{"formula": "ScAlO3 perovskite", "sg": "Pnma", "case": "(112) surface", "xc": "r²SCAN", "γ_surf [J/m^2]": 1.67}
{"formula": "Sr2La2Mn3AlSi4B12", "sg": "C2", "case": "(100) facet", "xc": "r²SCAN", "γ_surf [J/m^2]": 1.56}